MACE-MPA-0+D3(BJ) (machine-learned potential) gives tetragonal NbYO$_{4}$ (I4$_{1}$/a, #88) a ΔH$_{f}$ of -3.31 eV per atom. GGA-PBEsol predicts that ordered Mg$_{0.5}$Zn$_{0.5}$PbTe$_{2}$ (Pmm2, #25) has a ΔH$_{f}$ of -0.30 eV per atom. GGA-PBEsol predicts that ordered Mg$_{0.125}$Cd$_{0.875}$Se$_{0.125}$Te$_{0.875}$ (Pmm2, #25) has a ΔH$_{f}$ of -0.46 eV per atom. SCAN predicts that SrScFe4Ge4 (C2/m) (remark: doubtful: it includes the strain energy of another functional's geometry) has a ΔH$_{f}$ of -0.31 eV per atom.